DFT results

Calculations on an Au-on-Ge substitution (AuGe) in L21 MnCo2Ge (1/8 substitution) with DFT (PBEsol) yield a substitution energy of 1.70 eV.
With HISS, we obtain for Rh3Bi2Se2 (C2/m) (remark: doubtful: this method may have relaxed the cell to another structure than the given one) a density of states within about 0.4 eV of the Fermi level of 0.232 states/eV per atom.
Calculations on Ti2MnSe6 (No. 12) with r2SCAN+rVV10 yield a density of states within about 0.4 eV of the Fermi level of 0.296 states/eV per atom, a spin polarisation near the Fermi level of 33.40 % and a largest spin moment on one atom of 3.307 μB.
With DFT (LDA), we obtain for BaMg2Ge2 (No. 139) a density of states within about 0.4 eV of the Fermi level of 0.356 states/eV per atom.